Simulation summary

We ran PBEsol on Ba2RuSnO6 (P4/mmm, #123) and found that its unit cell dimension a is 4.012 Å and its c-axis lattice parameter is 8.234 Å.

When the C_N defect (site 1 of 2) in beta-Si3N4 (1 out of 16) is calculated with PBE, the unit cell dimension a is 7.747 Å, the c-axis lattice parameter is 2.929 Å, the average of the 3 shortest interatomic distances from the doping site is 1.827 Å and the volumetric strain based on volume per atom is 1.423 %.